According to DFT-PBEsol, Rb4SeSO6 in P3m1, trigonal has a c44 of 4.58 GPa, a maximum phonon frequency at Γ (simulation cell) of 932.0 cm^-1, a ν_VRH of 0.371, an isotropic aggregate V_P of 3.106 km/s, a transverse elastic wave velocity in the polycrystal of 1.406 km/s and a θ_D from elastic constants of 171.8 K.
According to MACE-MPA-0 (machine-learned potential), Zn3HgSe2Te2 in R3m, rhombohedral has a c44 of 15.92 GPa, a ν_VRH of 0.319, an isotropic aggregate V_P of 3.406 km/s, a transverse elastic wave velocity in the polycrystal of 1.755 km/s and a θ_D from elastic constants of 191.8 K.
At the DFT-PBEsol level, intermetallic YScIrZn in F-43m, cubic shows a c44 of 34.38 GPa, an isotropically averaged Drude plasma energy of 4.951 eV, a (ρλ)_avg over directions of 11.33 10⁻¹⁶ Ω m², a ν_VRH of 0.366, an isotropic aggregate V_P of 4.277 km/s and a transverse elastic wave velocity in the polycrystal of 1.967 km/s.
According to PET-OMat-S (machine-learned potential), tantalum palladium germanide (TaPdGe) in P-6m2, hexagonal has a c44 of 69.24 GPa, a ν_VRH of 0.346, an isotropic aggregate V_P of 4.613 km/s, a transverse elastic wave velocity in the polycrystal of 2.237 km/s and a θ_D from elastic constants of 296.7 K.
At the PET-OMat-S (machine-learned potential) level, EuInAlGe2 in P3m1 shows a c44 of 23.06 GPa, a ν_VRH of 0.289, an isotropic aggregate V_P of 3.764 km/s, a transverse elastic wave velocity in the polycrystal of 2.052 km/s and a θ_D from elastic constants of 235.1 K.
According to PET-OMAD-S (machine-learned potential), MgNaBN2 in I-4m2, tetragonal has a c44 of 9.54 GPa and a ν_VRH of 0.389.
According to MACE-MPA-0 (machine-learned potential), sodium strontium lead iodide (Na2SrPbI6) in R3, rhombohedral has a c44 of 7.26 GPa, a ν_VRH of 0.325, an isotropic aggregate V_P of 2.310 km/s, a transverse elastic wave velocity in the polycrystal of 1.175 km/s and a θ_D from elastic constants of 111.7 K.
According to PET-OMAD-S+D3(BJ) (machine-learned potential), GeSi4C5 in I-4, tetragonal has a c44 of 218.6 GPa, a ν_VRH of 0.187, a Vickers hardness H_V from an empirical formula of 25.43 GPa, an isotropic aggregate V_P of 10.60 km/s, a transverse elastic wave velocity in the polycrystal of 6.577 km/s and a θ_D from elastic constants of 987.4 K.
At the PET-MAD-S 1.6 (machine-learned potential) level, cesium lutetium oxide (CsLuO2) in R-3m, rhombohedral shows a c44 of 32.75 GPa, a ν_VRH of 0.241, an isotropic aggregate V_P of 4.416 km/s, a transverse elastic wave velocity in the polycrystal of 2.581 km/s and a θ_D from elastic constants of 327.5 K.
According to DFT-PBEsol, LiTaOsSn in F-43m has a c44 of 115.7 GPa, a ν_VRH of 0.301, an isotropic aggregate V_P of 4.817 km/s, a transverse elastic wave velocity in the polycrystal of 2.568 km/s and a θ_D from elastic constants of 342.1 K.
According to rigid-ion Morse (force field), magnesium zinc oxide (Mg4ZnO5) in I4/mmm, tetragonal has a c44 of 108.4 GPa, a ν_VRH of 0.251, an isotropic aggregate V_P of 8.510 km/s, a transverse elastic wave velocity in the polycrystal of 4.910 km/s and a θ_D from elastic constants of 768.1 K.
According to MACE-MPA-0 (machine-learned potential), lanthanum iron iridium silicide (LaFeIrSi2) in I-4m2, tetragonal has a c44 of 83.73 GPa, a ν_VRH of 0.249, an isotropic aggregate V_P of 5.269 km/s, a transverse elastic wave velocity in the polycrystal of 3.047 km/s and a θ_D from elastic constants of 391.3 K.